{"formula": "NbWS2Te2", "sg": "P3m1", "xc": "r2SCAN+rVV10", "volume [Å³/atom]": 22.6}
{"formula": "Cu2Al2SO3", "sg": "#8", "xc": "SevenNet-0 (machine-learned potential)", "volume [Å³/atom]": 11.4}